When melt-quenched amorphous Hf–Al–Zr–O (13.1 at.% Hf, 12.8 at.% Al, 9.6 at.% Zr and 64.5 at.% O) is calculated with r²SCAN+rVV10 (remark: a learned potential made the glass), the density (d) is 6.492 g/cm3, the elastic modulus is 144.823 GPa, the mean cation coordination number is 5.863, the average nearest-neighbor bond length is 2.031 Å and the formation energy relative to the pure elements is -3.537 eV atom⁻¹.
We ran HSE on a Fe_Ti center in melt-quenched amorphous TiO₂ (remark: this method failed its lab check; a learned potential made the glass; the carrier often lies away from the defect) and found that its standard deviation of the thermodynamic transition level ε(-2/-3) with respect to the VBM, over sites is 0.15 eV.
We ran r²SCAN+rVV10 on amorphous Al57Mg33Si10 oxide (remark: a learned potential made the glass) and found that its mass per unit volume is 3.00 g/cm3.
When a-CoFeB (atomic ratio Co:Fe:B = 64:19:17) is calculated with r²SCAN (remark: a learned potential made the glass; some cells are partly ordered; this method failed its lab check), the κL(300 K) is 0.97 W/(m K).